First-principles data

| Crystal | Symmetry | System | Functional | Substitution energy [eV] |
|---|---|---|---|---|
| Zr4NbZn3 | #123 | vanadium at the Nb position, 1 out of 4 | MACE-MPA-0 (machine-learned potential) | 0.12 |
| C15 TaCr2 | - | Mo at the Ta position (Mo_Ta), 1 out of 8 | r²SCAN | 0.81 |
| O1-NiO2 | P-3m1 | Co substituting for Ni, 1 in 9 | r2SCAN+D3(BJ) | -0.41 |
| Pd2Au7 | P-31m | In substituting for Au (next to 6 Au and 6 Pd), 1 in 21 | PET-OMat-S (machine-learned potential) | -0.99 |